HSE run on HMgNaSe (R-3m) finished: calculated electronic band gap = 4.04 eV
r²SCAN run on FeNa2Se2 (Ibam) finished: mean Bader charge on sodium atoms = 0.85 e, mean Bader charge on iron atoms = 0.81 e, mean Bader charge on selenium atoms = -1.25 e
r²SCAN run on CoFeZr4 (I422) (remark: metallic, and in good metals electrons carry most of the heat) finished: ratio of bulk modulus to shear modulus = 3.47, longitudinal wave speed cL = 4.65 km s⁻¹, transverse sound velocity = 2.12 km s⁻¹, Debye sound velocity vD = 2.39 km s⁻¹, θD = 268 K, minimum phonon thermal conductivity = 0.70 W/mK
r²SCAN run on AlSr2Zn3 (Cm) finished: stiffness coefficient c44 = 25.6 GPa, stiffness coefficient c55 = 19.2 GPa, stiffness coefficient c66 = 26.9 GPa, stiffness coefficient c15 = -1.6 GPa, stiffness coefficient c25 = 10.6 GPa, stiffness coefficient c35 = -8.4 GPa
r2SCAN+rVV10 run on C14H12N4O4 (Pc) finished: formation energy per atom = -0.15 eV/atom
r²SCAN run on Ca3N3Rh (Cmcm) finished: formation energy per atom = -0.79 eV/atom
r²SCAN run on Ca3Cu2Si4 (C2/m) finished: density of electronic states at εF = 0.36 per eV per atom
r²SCAN run on Al6Ga5Y3 (Pmmn) finished: volume = 18.9 Å^3/atom
r²SCAN run on Li2Na2Se4Zr (C2/m) finished: volume = 22.3 Å^3/atom
r2SCAN+rVV10 run on SrI2 (Pnma) finished: bulk modulus B0 = 19 GPa
r²SCAN run on O6PtPuRa2 (Fm-3m) finished: CBM effective mass = 14.00 m_0
r2SCAN+rVV10 run on Bi2CaIn3 (C2/c) finished: hyperbolic bandwidth = 0.00 eV, absorptive part ε2 of the interband dielectric function averaged from 800 to 2500 nm = 74